First-principles data

Formula & Symmetry & Case & Theory & Remark & Result \\
\hline
β-Si3N4(0001) with 6.0 OH and 6.0 NH per nm² & - & reaction AcOH → OAc* + H* (by O-H scission, opening one of the surface's Si-N bonds; AcOH = acetic acid), 1.50 nm² cell, gas at 10 Pa & transition-state theory on optB88-vdW//r2SCAN+rVV10 & r2SCAN+rVV10 missed its lab check on sticking probabilities; a higher saddle may lie on the way; a lower path may exist; the slab has a lower form; with estimated vibrations & log10 of the rate constant of the reaction from the adsorbed state in s⁻¹ (250 °C) -4.7 \\
gaseous [V(OH)4]2 & - & - & ωB97M(2)//PBE0-D3(BJ) & a ground state's spin is unsure & energy of the broken-symmetry singlet relative to the triplet 0.1 kJ/mol \\
amorphous InGaZnO$_4$ with a low mass density of 5.53 g cm⁻³ & - & O atom (neighbours Ga at 1.87 Å (which has 4 O), Zn at 1.88 Å (4 O), Ga at 2.07 Å (5 O), Zn at 2.20 Å (4 O)), quenched structure 2, no defects & LAK ΔSCF on r2SCAN geometries & not checked against measurements; a learned potential made the glass & core-level O 1s binding-energy shift (relative to its element's mean in the defect-free film) 0.49 eV \\
α-quartz silica & - & Pt$_{i}$ defect, charge +1, spin 1/2, about C2 symmetry, nucleus: O with 2 Si at 1.63 to 1.64 Å, 2.52 Å from the atom with the most spin, mean of 2 alike & HSE & - & isotropic ¹⁷O hyperfine coupling a -32.5 MHz; axial ¹⁷O hyperfine coupling b (A∥ = a + 2b) -8.59 MHz; quadrupole coupling eQVzz/h of ¹⁷O -5.30 MHz; field-gradient asymmetry η 0.28; net spin on the atom (in its Voronoi cell) 0.055 electrons; net s spin on the atom (in its PAW sphere) 0.004 electrons \\
polar o-Hf$_{0.5}$Zr$_{0.5}$O$_2$ (Pca2_1) with a cation sublattice that is 6.25% W and 3.12% vacant, the vacancies compensating the W & - & zero external stress, single Zr$_{15}$Hf$_{14}$W$_2$O$_{64}$ SQS cell, concerted ferroelectric switching via tetragonal geometry & GGA-PBEsol & the same calculation in r2SCAN+rVV10 missed its lab check; the tetragonal structure is distorted; real films switch at far lower fields & intrinsic coercive field from the path's steepest slope (forward) 12.3 MV/cm; intrinsic coercive field from the path's steepest slope (backward) 10.9 MV/cm \\
ruthenium aluminide (RuAl) & #221 & free-standing 0.43 nm thick (111) film, 5 atomic layers thick, Al-terminated top and bottom, current in the [10-1] direction at 300 K & r²SCAN & not checked against measurements; magnetic here, unlike the bulk, perhaps spuriously; functionals differ widely on its moments & ballistic conductance per width (Fermi level shifted by -0.2 eV) 4.76 G₀/nm; ballistic conductance per width (Fermi level shifted by -0.1 eV) 4.81 G₀/nm; ballistic conductance per width (Fermi level shifted by +0.1 eV) 4.89 G₀/nm; ballistic conductance per width (Fermi level shifted by +0.2 eV) 4.40 G₀/nm \\
amorphous In-Ga-Zn oxide (In:Ga:Zn = 5:1:6) & - & O atom (bonded to 3 In and 1 Zn at 2.00 to 2.27 Å), defect-free, quenched sample 1 & r2SCAN with semicore states & such values missed their lab check; a learned potential made the glass & quadrupole coupling C_Q of ¹⁷O 1.75 MHz \\
the reaction SiCl2N(C(CH3)(NCH(CH3)2))(CH(CH3)2)* → iPr-amd* + SiCl2* on Co/Si-terminated CoSi2(110) & - & iPr-amd: N,N'-diisopropylacetamidinate & r2SCAN+rVV10//rev-vdW-DF2 & the same calculation in rev-vdW-DF2 missed its lab check & activation barrier from the adsorbed reactant 0.54 eV \\
gas-phase DI channel e⁻ + MoHCl$_3$ → 2e⁻ + MoHCl$_2$⁺ + Cl & - & - & ωB97M-V//ωB97X-D3(BJ) & not checked against measurements & thermochemical threshold energy at 0 K 12.66 eV \\
one excess Sn atom in hydrogenated a-SiCN at 39 at.% H & - & Fermi energy at midgap & r²SCAN & not checked against measurements; the glass is a bond-switching model; no lower charge was tried & most stable charge state 0.00 e \\
amorphous In-Zn oxide (In:Zn = 1:2) & - & O atom (neighbours Zn at 2.09 Å (which has 4 O), In at 2.10 Å (5 O), In at 2.12 Å (6 O), Zn at 2.16 Å (4 O); 2.45 Å from the defect) at an O vacancy holding one H (charge -1; as H on metal; the missing O was bonded to 1 In and 2 Zn; nearest metals Zn at 1.8 Å, Zn at 2.0 Å, In at 2.2 Å, In at 3.2 Å and Zn at 3.3 Å) & LAK ΔSCF on r2SCAN geometries & not checked against measurements; a learned potential made the glass; it may ionize in a larger cell; metals trap two of the electrons, and in HSE06 such forms are almost never as stable as charge +1; without the cell's charged background, about 0.2 eV higher per unit of positive charge & core-level O 1s binding-energy shift (relative to its element's mean in the defect-free film) 0.30 eV \\
2H-molybdenum disulfide & - & Zn$_{i}$ defect & r2SCAN+rVV10 with HSE06 band edges & a lower state may be missing; such peaks were too low in GaN & emission peak if radiative (hole capture at charge 0) 0.83 eV \\